{"formula": "arsenopyrite-type RuSbTe", "xc": "r2SCAN", "average Bader volume of Ru [Å³]": 18.0, "average Bader volume of Sb [Å³]": 23.6, "average Bader volume of Te [Å³]": 25.3}
{"formula": "tetragonal AgOSeY", "sg": "P4/nmm", "xc": "r2SCAN", "average Bader volume of Ag [Å³]": 18.2, "average Bader volume of Y [Å³]": 13.8, "average Bader volume of O [Å³]": 12.9, "average Bader volume of Se [Å³]": 28.2}
{"formula": "La2Ni2Ge", "sg": "C2/c", "xc": "r2SCAN", "average Bader volume of La [Å³]": 21.8, "average Bader volume of Ni [Å³]": 17.1, "average Bader volume of Ge [Å³]": 23.1}
{"formula": "orthorhombic BrClCsCu", "sg": "Cmcm", "xc": "r²SCAN+rVV10", "average Bader volume of Cs [Å³]": 35.9, "average Bader volume of Cu [Å³]": 15.9, "average Bader volume of Br [Å³]": 37.7, "average Bader volume of Cl [Å³]": 28.1}